First-principles data

| Crystal | Space group | Theory | Remark | net magnetization [μ_B/atom] |
|---|---|---|---|---|
| AgZnPS₄ | #82 | PBE | - | 0.0 |
| NaCdAs | #62 | r2SCAN+rVV10 | - | 0.0 |
| Ba₂Pd | #164 | r²SCAN | - | 0.0 |
| PbSnO3 | R3c | PBEsol | - | 0.0 |
| BaPaP2 | Fd-3m | r²SCAN | the magnetic order is undecided | 0.2 |